First-principles data

Compound; Symmetry; Case; Functional; Result
Pb5SnTe6; C2/m; +2.25% biaxial strain in the (100) plane, other dimensions held; HISS; "calculated Eg^dir 1.047 eV; strain energy per atom 10.19 meV per atom; average in-plane stress (tensile positive) 2.046 GPa"
tetragonal Na2AlH5; P4/mmm; -; GW (G0W0@r²SCAN); calculated Eg^dir 4.878 eV
CaC2-II; C2/c; -; DFT-PBEsol; calculated Eg^dir 2.423 eV
trigonal Hf2SnSe6; P-3m1; +1.5% biaxial strain in (0001), no Poisson relaxation; N12-SX; calculated Eg^dir 1.875 eV